crystal & space group & system & functional & remark & result \\
\hline
α-Al$_2$O$_3$ & R$\bar{3}$c, no. 167 & $\mathrm{C_{O}}$-$\mathrm{Ca_{Al}}$ associate, charge -1, spin 1, about C1 symmetry, nucleus: Ca with 5 O at 2.07 to 2.34 Å and 1 C at 2.34 Å, part of the defect, 2.34 Å from the atom with the most spin & HSE06 & - & quadrupole coupling eQVzz/h of ⁴³Ca -4.82 MHz; field-gradient asymmetry η 0.13; net spin on the atom (in its Voronoi cell) 0.060 electrons; net s spin on the atom (in its PAW sphere) 0.014 electrons; net p spin on the atom (in its PAW sphere) 0.010 electrons; net d spin on the atom (in its PAW sphere) 0.034 electrons \\
TaN & P$\bar{6}$2m, no. 189 & V_Ta–He complex, the lowest of the inequivalent Ta sites & RPBE on rescaled r2SCAN geometries & not checked against measurements & log10 of the vacancies per host atom needed to trap half of the He (100 °C) -52.8; log10 of the vacancies per host atom needed to trap half of the He (400 °C) -29.3; log10 of the vacancies per host atom needed to trap half of the He (800 °C) -18.4 \\
amorphous In-Ga oxide (In:Ga = 1:2) & - & Ga atom (with a share of the trapped electrons; neighbours O at 1.86, 1.93 and 2.12 Å; nearest metal In at 2.74 Å; 1.73 Å from the defect) at an O vacancy holding one H (charge -1; as H on metal; the missing O was bonded to 1 In and 2 Ga; nearest metals Ga at 1.7 Å, Ga at 1.9 Å, In at 2.2 Å, In at 3.2 Å and Ga at 3.5 Å) & r²SCAN & not checked against measurements; a learned potential made the glass; the structure isn't a minimum in HSE06; metals trap two of the electrons, and in HSE06 such forms are almost never as stable as charge +1; without the cell's charged background, about 0.2 eV higher per unit of positive charge; with the core hole its sign may differ & initial-state Ga 1s binding-energy shift (relative to its element's mean in the defect-free film) 0.29 eV; initial-state Ga 1s binding-energy shift (relative to the same atom without the defect) 0.18 eV \\
product complex of the gas-phase ligand exchange MnCp2 + AlCl3 → MnCpCl + AlCpCl2 & - & sextet & r2SCAN-D4//ωB97X-D3(BJ) (ωB97X-V for some structures) & not checked against measurements; a ground state's spin is unsure & enthalpy at 298 K relative to the separated reactants -123.5 kJ/mol \\
diffusion of the substitutional In–Ni-vacancy pair along the Σ3 (112)[1$\bar{1}$0] STGB of CsCl-type NiAl & - & - & RPBE & not checked against measurements & segregation energy from the same defect in bulk NiAl (negative if bound) -1.08 eV \\
reaction Cu(hfac)2* → Cu(CF3C(O)CC(CF3)O)(hfac)* + H* on Al-terminated θ-CuAl2(001) precovered with 1.6 CH3CH(CH2)CH3 per nm² & - & 1.83 nm² cell, hfac: hexafluoroacetylacetonate & harmonic transition-state theory on r2SCAN+rVV10//rev-vdW-DF2 & the same calculation in rev-vdW-DF2 missed its lab check on clean surfaces' barriers; the surface itself rearranges; an adsorbed state may be short-lived; it may split as it lands; the layer has a lower arrangement that the search missed; the layer rearranges into a lower form than its reference; may be too fast, as any rise to the separated fragments isn't counted & log10 of the forward rate constant in s⁻¹ (200 °C) -13.5; log10 of the forward rate constant in s⁻¹ (300 °C) -8.9; log10 of the forward rate constant in s⁻¹ (400 °C) -5.6 \\
V_O carrying 2 extra H atoms near the amorphous SiO$_2$/orthorhombic Hf$_{0.5}$Zr$_{0.5}$O$_2$(100) interface & - & 0.6 Å into the amorphous SiO2 from interface 1 & TASK & one site in one model; a metastable level in HSE06; the same calculation in HSE06 missed its lab check & transition level above valence band of orthorhombic Hf0.5Zr0.5O2 (+2/+1) 4.43 eV; transition level above valence band of orthorhombic Hf0.5Zr0.5O2 (+1/0) 2.12 eV \\
NH$_2$(ads) on Si-terminated t-WSi$_2$(112) with preadsorbed Si (14.5 nm⁻²) & - & 1.24 nm² cell & rev-vdW-DF2 & this method missed its lab check on clean surfaces; the search may have missed a lower arrangement of the layer & formation energy (against NH3(g) and H2(g)) -0.99 eV; change in adsorption energy from the clean surface (positive if weaker) 0.08 eV \\
Si(111) slab with F surface coverage of 1.3 atoms per square nanometre, built from the bare (2×2) surface with adatoms and rest atoms & - & reaction F(g) → F(surface), 1.53 nm² cell & RPBE//r2SCAN+rVV10 & r2SCAN+rVV10 missed its lab check on metals & mean reaction energy (from zero up to this coverage) -5.34 eV \\
hydroxylated monoclinic HfO$_2$ ($\bar{1}$11) with terminal and bridging OH densities of 2.3 and 2.3 nm⁻² respectively & - & reaction O-H* + SnCl4 → O-SnCl3* + HCl (first ligand exchange), 1.31 nm² cell & transition-state theory on RPBE//r2SCAN+rVV10 & r2SCAN+rVV10 missed its lab check on barriers; a lower path may exist & log10 of the rate of crossing the barrier in s⁻¹ (from the gas at 1 Torr, per free site, 400 °C) -8.7 \\
SiO$_2$ on biaxially strained Si$_{0.75}$Ge$_{0.25}$(110) (in-plane lattice constant of Si) & - & Si dangling bond (backed by three Si, a centre of the Pb family) near the interface, 0.9 Å into the Si0.75Ge0.25 from interface 1, total charge 0, reaction: Si-H + H′2 → Si-H′ + HH′ & HSE06 + transition-state theory with a kT/h prefactor & one path at one site in one model; this method missed its lab check & log10 of the zero-point-corrected forward rate per second (at 125 °C) -20.3; log10 of the zero-point-corrected forward rate per second (at 400 °C) -6.5; log10 of the zero-point-corrected reverse rate per second (at 125 °C) -20.0; log10 of the zero-point-corrected reverse rate per second (at 400 °C) -6.3 \\
wurtzite ZnO & P63mc & Si on Zn's site next to a vacancy of Zn, charge 0, C1 symmetry, local vibrational mode: the highest of 5 found about its light atoms, mainly a stretch of O-Si & r²SCAN & further local modes may be missing & share of the mode's kinetic energy (on an O 1.62 Å from the defect's Si) 0.56; share of the mode's kinetic energy (on the defect's Si) 0.41; angle of the motion from the c axis (for the defect's Si) 67 degrees \\
Si-rich a-SiN:H with 13 at.% H (Si$_{52}$N$_{56}$H$_{16}$ model) & - & reaction Si-H + HBr → Si-Br + H2 of one molecule with one Si-H bond, at one 1.48 Å bond picked for a low transition state, with the attacked Si bonded to 1 H and 3 N, and the leaving H to 1 Si & PBE0-D3(BJ) on r2SCAN+rVV10 geometries & the glass is a bond-switching model & calculated gap of the cell at Γ (before the molecule comes) 4.08 eV; calculated gap of the cell at Γ (with the molecule beside it, before it reacts) 4.08 eV; calculated gap of the cell at Γ (at the transition state) 4.00 eV; calculated gap of the cell at Γ (in the product) 4.05 eV \\
cubic ZnSe & - & $\mathrm{V_{Zn}}$-$\mathrm{V_{Zn}}$ associate, charge -2 & r²SCAN & such values missed their lab check, which had only other elements & initial-state Se 3d binding-energy shift from the perfect crystal (one atom 1.7 Å from the defect's centre) 0.02 eV; initial-state Se 3d binding-energy shift from the perfect crystal (mean over 2 atoms 3.0 Å from the defect's centre) -1.44 eV; initial-state Se 3d binding-energy shift from the perfect crystal (mean over 2 atoms 3.1 Å from the defect's centre) -1.42 eV; initial-state Zn 2p binding-energy shift from the perfect crystal (mean over 2 atoms 3.4 Å from the defect's centre, the lower in value of 2 sorts there) -1.07 eV; initial-state Zn 2p binding-energy shift from the perfect crystal (mean over 2 atoms 3.4 Å from the defect's centre, the higher in value of 2 sorts there) -0.54 eV; initial-state Se 3d binding-energy shift from the perfect crystal (one atom 3.6 Å from the defect's centre) 0.07 eV \\
amorphous oxide of Ga and Zn in the atomic ratio 2:1 & - & Ga atom (bonded to 4 O; 3.50 Å from the defect) at interstitial H (charge -1; as H on metal; nearest metals Ga at 1.6 Å, Ga at 3.3 Å, Ga at 3.4 Å, Ga at 3.5 Å and Ga at 3.5 Å) & HSE06 on r2SCAN geometries & such values missed their lab check; a learned potential made the glass; usually not the lowest form at this charge & quadrupole coupling C_Q of ⁷¹Ga 13.5 MHz \\
VSi$_2$ & P6$_2$22, no. 180 & freestanding 0.74-nm-thick (10$\bar{1}$1)-oriented thin film, 16 atomic layers, both faces Si-terminated and cut 0.60 Å above the next Si layer, 300 K, current along [1-210], by projection on atomic spheres & r²SCAN & magnetic here, unlike the bulk, perhaps spuriously; functionals differ widely on its moments & share of the ballistic conductance (layer 1 from the top, Si) 1.5 %; share of the ballistic conductance (layer 2 from the top, Si) 1.8 %; share of the ballistic conductance (layer 3 from the top, Si) 2.2 %; share of the ballistic conductance (layer 4 from the top, V/Si) 15.0 %; share of the ballistic conductance (layer 5 from the top, V) 14.7 %; share of the ballistic conductance (layer 6 from the top, V/Si) 15.4 % \\